First-principles data

DFT-r2SCAN predicts that VW2 (space group Fmmm) has a formation energy of -0.07 eV/atom.
DFT-r2SCAN gives Sr2MgIn2N4 (space group Cm) a formation energy of -0.57 eV/atom.
r2SCAN+D4 gives 1T-HfTe2 (space group P-3m1) a formation energy of -0.99 eV/atom.
DFT-r2SCAN predicts that Ca2Hf7O16 (space group R-3) has a formation energy of -3.74 eV/atom.
DFT-r2SCAN gives Ge3MoN4 (space group R-3m) a formation energy of -0.05 eV/atom.
DFT-r2SCAN predicts that CaAgSe2 (space group C2/m) has a formation energy of -1.12 eV/atom.
DFT-r2SCAN gives Cu2RuWO6 (space group Pc) a formation energy of -1.32 eV/atom.
DFT-r2SCAN predicts that VWNi2 (space group P21/m) has a formation energy of -0.13 eV/atom.